First-principles data

Within MS2, a sheet of CaZnBr4 is found to have an electron affinity of 3.64 eV.

Within DFT (PBE), a 2D sheet of copper chloride (CuCl2) (+2% in-plane biaxial strain) is found to have an electron affinity of 6.41 eV.

Within DFT (PBEsol), a 2D sheet of SbScSeTe2 (remark: doubtful) is found to have an electron affinity of 3.51 eV.

A 2D sheet of SnPbSSe was studied in HSE06@PBE (remark: doubtful), where its electron affinity equals 2.56 eV.

Within DFT (PBE), a 2D sheet of ordered Sb2S1.5Se1.5 is found to have an electron affinity of 5.08 eV.

A sheet of HfSSe (+0.5% biaxial strain in its plane) was studied in HSE06@PBE, where its electron affinity equals 4.56 eV.

A 2D sheet of tin platinum sulfide (SnPtS4) was studied in SCAN, where its electron affinity equals 4.88 eV.

Within DFT-LDA, a 2D sheet of Bi2Se2Te (-1% in-plane biaxial strain) is found to have an electron affinity of 4.86 eV.

Within HSE06 hybrid DFT, a 2D sheet of lead selenide (PbSe) (remark: doubtful) is found to have an electron affinity of 4.36 eV.

A sheet of In8Te2Se5S was studied in HSE06@PBE, where its electron affinity equals 3.92 eV.

Within r2SCAN meta-GGA, a 2D sheet of NiClI (remark: doubtful) is found to have an electron affinity of 4.29 eV.

A 2D sheet of lead tin iodide (PbSnI6) (+4.8% in-plane biaxial strain) was studied in HSE06+D3(BJ), where its electron affinity equals 5.06 eV.